First-principles data

When zinc oxide [F-43m] is calculated with GGA-PBE, the birefringence (extraordinary less ordinary index) is 0.000. Experiment gives ZnO (zincite, P63mc) a size of the birefringence of 0.016 (at 589 nm, natural crystal, 99.63% ZnO).
We ran PW91 on GaAs [F-43m] (on the lattice of GaP) and found that its birefringence (extraordinary less ordinary index) is 0.000.
When Th2N2Te [I4/mmm] is calculated with r²SCAN (remark: doubtful: two programs disagree under PBEsol), the birefringence (extraordinary less ordinary index) is -0.214.
We ran GGA-PBEsol on sphalerite-type cadmium telluride (lattice parameters set to HgTe values) and found that its birefringence (extraordinary less ordinary index) is 0.000.
When zinc-blende CdS [F-43m] (at 1 GPa) is calculated with GGA-PBE, the birefringence (extraordinary less ordinary index) is 0.000. In experiments on CdS (P63mc) at ambient pressure, the size of the birefringence is 0.03 (single crystal).
When α-lithium aluminate [R-3m] (-2.4% (0001) biaxial strain) is calculated with GGA-PBEsol (remark: doubtful), the birefringence (extraordinary less ordinary index) is -0.034.
When cadmium chloride [P-4m2] is calculated with PBE+D3(BJ) (remark: doubtful), the birefringence (extraordinary less ordinary index) is -0.065.
We ran GGA-PBEsol on MoHfCaO6 [P312] (remark: doubtful) and found that its birefringence (extraordinary less ordinary index) is -0.386.
When AlGa2N3 [P6_3mc] is calculated with GGA-PBEsol (remark: doubtful), the birefringence (extraordinary less ordinary index) is 0.035.
When alumina [R3m] is calculated with GGA-PBE (remark: doubtful), the birefringence (extraordinary less ordinary index) is -0.033. Experimentally, Al2O3 (phase not stated) has a size of the birefringence of 0.008.
We ran GGA-PBEsol on cadmium selenide [F-43m] (lattice parameters set to CdS values) and found that its birefringence (extraordinary less ordinary index) is 0.000. In experiments on unstrained CdSe (P63mc), the size of the birefringence is 0.019 (single crystal, positive uniaxial).
We ran GGA-PBE on zinc-blende aluminum antimonide and found that its birefringence (extraordinary less ordinary index) is 0.000.